Computed values

HSE06 ΔSCF on r2SCAN geometries predicts that the point defect O_i in InGaZnO4 (IGZO) in P2/m (Ga and Zn ordered in rows, charge 0, on the O site with 1 Ga at 1.94 Å and 3 In at 2.21 to 2.23 Å, atom: O with 2 Ga at 1.87 to 1.90 Å and 1 Zn at 1.97 Å, 4.7 Å from the defect) (remark: such values missed their lab check) has a core-level O 1s binding-energy shift (relative to the same site in the perfect crystal) of -0.22 eV and a core-level O 1s binding-energy shift (relative to the mean over O's sites in the perfect crystal) of 0.06 eV.